When I_{Se} in hexagonal yttrium fluoroselenide (YSeF) (P6_3/mmc, hexagonal) (1 in 8) is calculated with r²SCAN, the cell parameter a is 3.995 Å, the lattice constant c is 8.127 Å, the average bond length at the dopant site (12 nearest neighbors) is 3.127 Å and the per-atom volume change ΔV/V0 is 2.332 %.

We ran r²SCAN on N_{O} in orthorhombic Lu5Sn3O (Fmmm, orthorhombic) (1 in 4) and found that its cell parameter a is 11.28 Å, its b-axis lattice constant is 11.29 Å, its lattice constant c is 13.53 Å, its average bond length at the dopant site (4 nearest neighbors) is 2.142 Å and its per-atom volume change ΔV/V0 is 0.369 %.

We ran r²SCAN on hexagonal YAuSi (P6_3/mmc, hexagonal) and found that its cell parameter a is 4.245 Å and its lattice constant c is 7.964 Å.

When tetragonal Co2Cu2Al (I4/mmm, tetragonal) is calculated with PBEsol, the cell parameter a is 2.799 Å, the lattice constant c is 14.21 Å, the calculated density is 8.111 g/cm3, the mean nearest-neighbour (NN) spacing is 2.428 Å and the shortest interatomic distance d_min is 2.426 Å.

We ran r²SCAN on Mn substituting for Hg in β-HgS (F-43m) (1 in 16) and found that its cell parameter a is 5.905 Å, its average bond length at the dopant site (4 nearest neighbors) is 2.418 Å and its per-atom volume change ΔV/V0 is -1.164 %.

We ran r²SCAN on hexagonal CaMg3Cu3 (P6_3/m, hexagonal) and found that its cell parameter a is 8.583 Å, its lattice constant c is 4.244 Å, its calculated density is 3.724 g/cm3, its mean nearest-neighbour (NN) spacing is 2.637 Å and its shortest interatomic distance d_min is 2.510 Å.

We ran HSE06 on wolframite-type MgMoO4 (P2/c) and found that its cell parameter a is 4.691 Å, its b-axis lattice constant is 5.699 Å, its lattice constant c is 4.871 Å and its β (conventional cell) is 89.84 degrees.

We ran r²SCAN on orthorhombic CuAlSeTe (I2_12_12_1, orthorhombic) and found that its cell parameter a is 5.834 Å, its b-axis lattice constant is 5.837 Å and its lattice constant c is 11.49 Å.

We ran r²SCAN on Ti_{Si} in hexagonal Hf5Si3 (P6_3/mcm, hexagonal) (1 in 12) and found that its cell parameter a is 7.887 Å, its lattice constant c is 5.512 Å, its average bond length at the dopant site (11 nearest neighbors) is 2.882 Å and its per-atom volume change ΔV/V0 is 1.260 %.

When tetragonal CdZn4SSe4 (I-4m2, tetragonal) is calculated with r²SCAN, the cell parameter a is 4.019 Å and the lattice constant c is 28.69 Å.

We ran r²SCAN on Bi_{Sn} in triclinic FrSnTe3 (P-1, triclinic) (1 in 6) and found that its cell parameter a is 7.874 Å, its b-axis lattice constant is 8.226 Å, its lattice constant c is 8.639 Å, its average bond length at the dopant site (4 nearest neighbors) is 3.017 Å and its per-atom volume change ΔV/V0 is 0.317 %.

When tetragonal PdNi5Se8 (I-4m2, tetragonal) is calculated with r²SCAN, the cell parameter a is 7.102 Å and the lattice constant c is 10.04 Å.

We ran r²SCAN on C_{N} in rhombohedral Y2InN (R-3m, rhombohedral) (1 in 7) and found that its cell parameter a is 3.545 Å, its lattice constant c is 23.54 Å, its average bond length at the dopant site (6 nearest neighbors) is 2.462 Å and its per-atom volume change ΔV/V0 is 0.991 %.

We ran r²SCAN on Mn2Co3Al (Cmmm) and found that its cell parameter a is 3.990 Å, its b-axis lattice constant is 11.99 Å, its lattice constant c is 2.858 Å, its calculated density is 7.619 g/cm3, its mean nearest-neighbour (NN) spacing is 2.448 Å and its shortest interatomic distance d_min is 2.442 Å.

We ran r²SCAN on Se substituting for C (site 7 of 8) in 24R-SiC (R3m) (3.12% Se) and found that its cell parameter a is 3.100 Å, its lattice constant c is 60.92 Å, its average bond length at the dopant site (4 nearest neighbors) is 2.310 Å and its per-atom volume change ΔV/V0 is 2.240 %.

When Rb_{Ba} (6-fold site) in palmierite-type barium orthovanadate (1 in 6) is calculated with r²SCAN, the cell parameter a is 5.815 Å, the lattice constant c is 21.47 Å, the average bond length at the dopant site (6 nearest neighbors) is 2.877 Å and the per-atom volume change ΔV/V0 is 1.466 %.

When cubic TiW3 (Fm-3m, cubic) is calculated with r²SCAN, the cell parameter a is 6.320 Å, the calculated density is 15.77 g/cm3, the mean nearest-neighbour (NN) spacing is 2.737 Å and the shortest interatomic distance d_min is 2.737 Å.

When Cs_{Rb} in monoclinic Rb2PdCl4F2 (C2/m, monoclinic) (1 in 8) is calculated with r²SCAN, the cell parameter a is 11.91 Å, the b-axis lattice constant is 6.819 Å, the lattice constant c is 6.947 Å, the average distance from the dopant site to its nearest neighbor is 3.007 Å and the per-atom volume change ΔV/V0 is 1.713 %.

We ran r²SCAN on orthorhombic Zr2FeZn (Cmmm, orthorhombic) and found that its cell parameter a is 4.648 Å, its b-axis lattice constant is 4.645 Å, its lattice constant c is 6.511 Å, its calculated density is 7.175 g/cm3, its mean nearest-neighbour (NN) spacing is 2.811 Å and its avg. distance from Zr to its 12 NNs is 2.969 Å.

When HgCN2 (C2/m) is calculated with HSE06, the cell parameter a is 6.383 Å, the b-axis lattice constant is 3.683 Å, the lattice constant c is 5.282 Å, the calculated density is 7.030 g/cm3, the mean nearest-neighbour (NN) spacing is 1.530 Å and the avg. distance from Hg to its 6 NNs is 2.437 Å.

When Ir substituting for Co in MnCo2Al (Fm-3m) (1 in 16) is calculated with PBEsol, the cell parameter a is 5.652 Å, the average bond length at the dopant site (8 nearest neighbors) is 2.508 Å and the per-atom volume change ΔV/V0 is 1.480 %.

We ran r²SCAN on monoclinic Nb2TiC3 (C2/m, monoclinic) and found that its cell parameter a is 5.431 Å, its b-axis lattice constant is 9.407 Å, its lattice constant c is 5.429 Å, its calculated density is 6.851 g/cm3, its mean nearest-neighbour (NN) spacing is 2.200 Å and its β (conventional cell) is 109.5 degrees.

We ran r²SCAN on monoclinic ordered Hg0.25Zn0.75S (Pm, monoclinic) and found that its cell parameter a is 6.756 Å, its b-axis lattice constant is 3.878 Å and its lattice constant c is 12.85 Å.

We ran r²SCAN on Hf substituting for Sc in MgScNO (P4/mmm) (1 in 8) and found that its cell parameter a is 3.120 Å, its lattice constant c is 4.367 Å, its average bond length at the dopant site (6 nearest neighbors) is 2.169 Å and its per-atom volume change ΔV/V0 is 0.225 %.